Simulation summary

GaPt2Sn [P21/m]
functional: r2SCAN
bulk modulus: 142 GPa

Ca3PtZn3 [C2/m]
functional: r2SCAN
absorptive part of the interband relative permittivity at 3 eV: 5.8
absorptive part of the interband relative permittivity at 5 eV: 3.6

Dy2InPd2 [P4/mbm]
functional: r2SCAN
magnitude of the In quadrupole coupling constant: 163 MHz
frequency of the uppermost In NQR line: 27.1 MHz

La5Si5I3 [C2/m]
functional: r2SCAN+rVV10
E_f: -1.2 eV atom⁻¹